SrMg2Zn2 (I4/mmm), (100) surface, 8.8 Å film by hybrid DFT (HSE06) → E_vac − EF 3.29 eV
HfIrNb2O8(100) surface (Cmmm), t_film = 10.2 Å by DFT-PBEsol → electronic DOS in a window of about ±0.2 eV centered on the Fermi energy 0.416 states/eV per atom
Pt2Cu, (001) film, about 11 Å thick, with Pd for the outermost Pt by hybrid DFT (HSE06) → electronic DOS in a window of about ±0.2 eV centered on the Fermi energy 0.600 states/eV per atom
strontium hexafluorogermanate (SrGeF6) (R-3), neutral Vac_Ge, 32-atom supercell by hybrid DFT (HSE06) → theoretical highest occupied to lowest unoccupied eigenvalue gap 3.577 eV, net magnetic moment of the simulation cell (spin only) 2 μ_B, maximum local spin moment 0.791 μ_B
As2HfP2Ti3(11-20) surface (P3m1), t_film = 8.9 Å by DFT-PBEsol → E_vac − EF 4.21 eV
HfN4TiZr2(110) surface (P4mm), t_film = 11.2 Å by hybrid DFT (HSE06) → E_vac − EF 2.15 eV
HfNiSi2(100) surface (P4/nmm), t_film = 3.7 Å by PBEsol+DMFT → theoretical energy gap 0.00 eV
Ge4NiPd3 (Pm), neutral Vac_Pd (site 2 of 3), 32-atom supercell by DFT-PBEsol → electronic DOS in a window of about ±0.4 eV centered on the Fermi energy 0.308 states/eV per atom
Mg5PtRh2 (Pbam) by DFT (r2SCAN) → electronic DOS in a window of about ±0.4 eV centered on the Fermi energy 0.379 states/eV per atom
Cd4S5TeZn2 (P3m1), neutral Vac_S (site 2 of 5), 36-atom supercell by DSH → theoretical largest energy gap near the Fermi level 1.589 eV, theoretical highest occupied to lowest unoccupied eigenvalue gap 1.589 eV
PdTa (P4/nmm), Mn_Ta, 1 of 16 replaced by PET-OMat-S (machine-learned potential) → substitution energy E_sub 1.00 eV
zinc-blende aluminum arsenide (F-43m) by DD-RSH-CAM → theoretical largest energy gap near the Fermi level 2.268 eV, theoretical highest occupied to lowest unoccupied eigenvalue gap 2.268 eV; vs expt.: band gap = 2.2 eV (zinc blende, 300 K)
SrMg2Y (P4/mmm) by DFT (r2SCAN) → a 3.997 angstrom, lattice parameter c 8.000 angstrom, density 2.925 g cm⁻³, average nearest-neighbor distance 3.389 angstrom, shortest interatomic distance 3.308 angstrom
As3Bi5Se12 (Pm) by DFT (LDA) → directional harmonic mean hole mass ⟨1/mh*⟩⁻¹ 0.519 m_e
Ba3CaIr2O9 (P-3m1), N_O (next to 2 Ir), 3.7% N-doped by r2SCAN+D3(BJ) → electronic DOS in a window of about ±0.4 eV centered on the Fermi energy 0.234 states/eV per atom, near-EF spin polarization -67.76 %, net magnetic moment of the simulation cell (spin only) 9 μ_B, maximum local spin moment 0.967 μ_B
GeIn2PbTe2 (Cm) by vdW-DF3-opt1 → theoretical energy gap 0.00 eV
Au6CrPd2(010) surface (C2/m), t_film = 4.0 Å by DFT (r2SCAN) (remark: not the ground state) → electronic DOS in a window of about ±0.2 eV centered on the Fermi energy 0.609 states/eV per atom, near-EF spin polarization 39.22 %, maximum local spin moment 3.930 μ_B
Ag2CdSe2SiTe2 (C2) by PET-OMAD-S (machine-learned potential) → ΔEf -0.20 eV atom⁻¹
Ca2HfN4Ta (P2/m), C_N (next to 3 Ca, 2 Hf and 1 Ta), 1 of 16 replaced by DFT (r2SCAN) → a 5.593 angstrom, b-axis length 3.226 angstrom, lattice parameter c 5.869 angstrom, average distance from the dopant site to its 6 nearest neighbors 2.328 angstrom, change in cell volume per atom 0.824 %
GaPO2S2 (P1), neutral P-on-Ga antisite, 36-atom cell, from the pure elements by DFT-PBEsol → formation energy E_f 2.57 eV
Cu2In2S3Te (C2), Hg_Cu, 1 of 8 replaced by DFT (r2SCAN) → a 12.90 angstrom, b-axis length 5.765 angstrom, lattice parameter c 5.736 angstrom, average distance from the dopant site to its 4 nearest neighbors 2.668 angstrom, change in cell volume per atom 3.075 %
Ga9SrZn3 (P-1) by DFT (r2SCAN) → electronic DOS in a window of about ±0.4 eV centered on the Fermi energy 0.319 states/eV per atom
As2GaIn2Sb(10-10) surface (P-3m1), t_film = 3.4 Å by hybrid DFT (HSE06) → electronic DOS in a window of about ±0.2 eV centered on the Fermi energy 0.447 states/eV per atom
Al6Co5Ni(100) surface (P2/m), t_film = 6.0 Å by DFT (r2SCAN) → E_vac − EF 4.90 eV
InRu3Sc2 (Cmmm), neutral In_Sc, 24 atoms per supercell, pure elements as reference by hybrid DFT (HSE06) (remark: doubtful: it includes the strain energy of another functional's geometry) → formation energy E_f 1.27 eV
F4In2Pb (I4/mmm), 2D sheet, 4-layer slab by HISS+SOC → theoretical energy gap 1.37 eV
Ag2CaGa2 (I4/mmm), Cd_Ga, 1 of 18 replaced by DFT-PBEsol → electronic DOS in a window of about ±0.4 eV centered on the Fermi energy 0.481 states/eV per atom
MgZr3 (P4/mmm), Hf_Zr (next to 12 Zr), 1 of 27 replaced by DFT-PBEsol → electronic DOS in a window of about ±0.4 eV centered on the Fermi energy 1.000 states/eV per atom
LiMgN3SiSr (C2/m) by hybrid DFT (HSE06) → theoretical energy gap 4.19 eV
indium bismuthide (InBi) (P-6m2), (11-20) facet, t_film = 12.0 Å by AM05 → electronic DOS in a window of about ±0.2 eV centered on the Fermi energy 0.615 states/eV per atom
AgHfPd14 (P4/mmm), neutral Vac_Pd (site 3 of 5), 32-atom supercell by optB86b-vdW → electronic DOS in a window of about ±0.4 eV centered on the Fermi energy 1.170 states/eV per atom
Al2Cu5Si(100) surface (I4/mmm), t_film = 5.6 Å by DFT-PBEsol → E_vac − EF 4.58 eV